Simulation summary

DFT-HSE06 run on Ti3Ir2Ge3 [P-62m] finished: computed band gap E_g = 0.0 eV
DFT-HSE06 run on NaRhSe2 [#164] finished: computed band gap E_g = 1.6 eV
DFT-PBEsol run on Ba2AlTaO6 [#225] finished: Hill shear modulus = 104.9 GPa, aggregate Young's modulus Y (VRH) = 262.6 GPa, elastic modulus C11 = 276.8 GPa, elastic modulus C12 = 125.9 GPa, elastic modulus C44 = 130.8 GPa
SevenNet-l3i5 (machine-learned potential) run on TiMoRu [#129] (remark: without LO-TO splitting) finished: highest-frequency Γ mode without LO–TO splitting = 287 1/cm
HISS run on SrNiZnAl2 [#107] finished: lowest zone-center optical phonon frequency (negative if imaginary) = 115.3 1/cm
DFT-PBEsol run on Ga3PSb2 [#156], applied [0001]–[11-20] shear of +1.5% finished: lowest zone-center optical phonon frequency (negative if imaginary) = 39.99 1/cm
PET-MAD-S 1.6 (machine-learned potential) run on ordered In0.5Ga0.5P0.75As0.25 [#156] finished: E_form = -0.4 eV per atom
r²SCAN+SOC run on Ta2NbIr [Fm-3m] finished: computed band gap E_g = 0.0 eV
SevenNet-l3i5 (machine-learned potential) run on full-Heusler HfPd2Sn, (001) biaxial strain, ε = +0.8% (remark: without LO-TO splitting) finished: highest-frequency Γ mode without LO–TO splitting = 149 1/cm
DFT-r2SCAN run on SrAg2PbS4 [#121] finished: incompressibility = 49 GPa
DFT-PBEsol run on Ga6AlBi7 [#160] finished: E_form = 0.1 eV per atom
DFT-PBEsol run on SrMg4Sc [#216], uniaxially strained by +0.8% along [110] (remark: without LO-TO splitting) finished: highest-frequency Γ mode without LO–TO splitting = 321 1/cm